A hydrogen–hydrogen defect pair (Hᵢ–Hᵢ) in ferroelectric orthorhombic hafnia was studied in PBE0, where its association energy for Hᵢ¹⁺ + Hᵢ¹⁺ -> (Hᵢ-Hᵢ)²⁺ (positive means attraction) equals -0.10 eV, its association energy for Hᵢ¹⁻ + Hᵢ¹⁺ -> (Hᵢ-Hᵢ)⁰ (positive means attraction) equals 0.35 eV and its association energy for Hᵢ¹⁻ + Hᵢ¹⁻ -> (Hᵢ-Hᵢ)²⁻ (positive means attraction) equals 0.31 eV. Within PBE0, a scandium–silicon defect pair (Sc_Zr–Si_Zr) in monoclinic zirconium dioxide (remark: some electrons of Sc_Zr–Si_Zr(-2) may be the host's own) is found to have an association energy for Sc_Zr¹⁻ + Si_Zr¹⁻ -> (Sc_Zr-Si_Zr)²⁻ (positive means attraction) of 0.14 eV.